Computed values

Crystal  Case  Functional  Remark  Result
Hf0.5Zr0.5O2:Te (12.5 cat%) in the monoclinic P21/c phase  zero stress, one Hf14Zr14Te4O64 special quasirandom structure (SQS)  r2SCAN+rVV10  -  effective coordination number of O 3.3; mean bond length of O 2.133 Å
the reaction SiHCH3* → CH3* + SiH* on Co(0001)  -  r2SCAN+rVV10//rev-vdW-DF2  the same calculation in rev-vdW-DF2 missed its lab check  activation barrier from the adsorbed reactant 1.13 eV
clean W(110) surface  reaction Mo(NtBu)2(NMe2)2 → Mo(NtBu)2(NMe2)* + NMe2* (Mo(NtBu)2(NMe2)2 = bis(tert-butylimido)bis(dimethylamido)molybdenum) at a full inhibitor layer of butanethiol (bound by BuSH → C4H9* + S* + ½ H2; 2.7 per nm²), 10 Pa gas pressure, 1.48 nm² cell  transition-state theory on r2SCAN+rVV10  not checked against measurements; an unconfirmed saddle; the inhibitors move aside, over an unknown barrier; with estimated vibrations  Arrhenius activation energy of the reaction from the adsorbed state (250 °C) 1.63 eV; log10 of the prefactor of the reaction from the adsorbed state in s⁻¹ (250 °C) 9.3; log10 of the rate constant of the reaction from the adsorbed state in s⁻¹ (250 °C) -6.4; log10 of the reverse rate constant in s⁻¹ (250 °C) 4.9; log10 of the forward rate per site in s⁻¹, ignoring the reverse reaction (250 °C) -14.6
Si3N4 in the amorphous state  one Ar atom, diffusion bottleneck in one simulation cell, ring of 6 Si + 6 N, center 1.08 Å from the nearest unperturbed host atom, closest contact d(Ar–Si) = 2.13 Å  transition-state theory on r2SCAN+rVV10  not checked against measurements; a learned potential made the glass; bonds of the glass change; uncertain by an order of magnitude or more; a real film may be far more permeable  log10 of the permeability in mol/(m s Pa) (that cell's, dilute gas, 25 °C) -135.8; log10 of the permeability in mol/(m s Pa) (that cell's, dilute gas, 200 °C) -91.0; log10 of the permeability in mol/(m s Pa) (that cell's, dilute gas, 400 °C) -68.2; log10 of the permeability in mol/(m s Pa) (that cell's, dilute gas, 900 °C) -45.3
an isolated pair of neutral Al and Tl atoms  lowest electronic state found, relative to the separate atoms  scalar-relativistic Hartree-Fock  not checked against measurements  interaction energy (0.6 Å apart) 873.9 eV; interaction energy (0.7 Å apart) 526.5 eV; interaction energy (0.8 Å apart) 333.0 eV; interaction energy (0.9 Å apart) 213.3 eV
the gas-phase oxygen transfer MoO2Br2 + CO → MoOBr2 + CO2  -  ωB97X-D3(BJ)  -  reaction entropy at 298 K and 1 bar 15.0 J/(mol K); zero-point contribution to the reaction enthalpy 6.5 kJ/mol
Cl at the Σ5 (001) twist grain boundary in fcc Cu  one solute atom per 0.64 nm²  RPBE  the same calculation in r2SCAN missed its lab check  segregation energy from a substitutional site in bulk Cu (negative if bound) (most stable site) -0.76 eV
gas-phase dissociative ionization e⁻ + MoMe(CO)2 → MoMe(CO) + CO⁺ + 2 e⁻  -  PBE0-D3(BJ)//ωB97X-D3(BJ)  not checked against measurements  thermochemical threshold energy at 0 K 15.84 eV
clean Ru(0001) surface  reaction Hf(MeCp)2Me(OMe) → C14H19HfO* + H* (by C-H scission; Hf(MeCp)2Me(OMe) = methoxo(methyl)bis(methylcyclopentadienyl)hafnium) at a full inhibitor layer of bis(dimethylamino)dimethylsilane (bound by SiMe2(NMe2)2 → SiC6H17N2* + ½ H2; 1.9 per nm²), slab cell with a surface area of 1.57 nm²  rev-vdW-DF2//r2SCAN+rVV10  not checked against measurements; the inhibitors move aside, over an unknown barrier  transition-state energy (relative to the separated reactants) 1.11 eV; activation barrier (from the adsorbed state) 1.81 eV; shift of the transition-state energy by the inhibitor (inhibited less uninhibited surface, each at its best site) 2.84 eV; reaction energy (from the separated reactants to the adsorbed products) 0.44 eV
elementary step C2H6* → C2H5* + H* over the silicon-terminated (021) facet of C49-phase TiSi2 (axis convention a < c < b)  -  r2SCAN+rVV10//rev-vdW-DF2  the same calculation in rev-vdW-DF2 missed its lab check  activation barrier from the adsorbed reactant 1.45 eV; energy of the transition state relative to the gas-phase reactant 1.25 eV
second intermediate in the aqueous cleavage of the B-N bond of B(OH)2-NHBH2 (a cluster model of boron nitride) by HF2⁻  3 further explicit waters, etchant at 1 mol/L, associative path; at this point: adduct  B3LYP-D4/C-PCM  -  B-N distance (bond to the leaving group) 1.726 Å; B-F distance (new bond) 1.435 Å; angle between the new bond and the bond to the leaving group 102 degrees
one oxygen atom incorporated on the scandium sublattice of Al3Sc at 2.6 Å below the Al/Sc-terminated (111) face  O displaced from the lattice site after relaxation  RPBE on rescaled rev-vdW-DF2 geometries  the same calculation in rev-vdW-DF2 missed its lab check on pure metals; metastable, as the impurity lies lower away from the site  substitution energy (O taken from gaseous H2O minus H2, Sc returned to solid Sc) 1.62 eV; segregation energy (from the like site 4.9 Å deep, negative if this site is favored) -0.44 eV